First-principles data

baddeleyite-type HfO2, Ca–H defect pair (Ca(Hf)–H(i)), charge 0, spin 1/2, about C1 symmetry, nucleus: Hf with 7 O at 2.07 to 2.16 Å, 2.07 Å from the atom with the most spin by DD-PBE0 on HSE06 geometries (remark: this charge is never the stable one; the isotropic part lacks core polarization) => A_iso(¹⁷⁷Hf) -22.2 MHz, dipolar ¹⁷⁷Hf hyperfine coupling constant T (A∥ = a_iso + 2T) 0.82 MHz